DFT results

## β-Si3N4, Hf at the Si position, charge 0, atom: N with 2 Si at 1.69 Å and 1 Hf at 1.99 Å, 2.0 Å from the defect
r²SCAN results
QTAIM atomic charge of N in the ground state: -2.12 e
Δq_Bader(N) relative to the pristine bulk: 0.19 e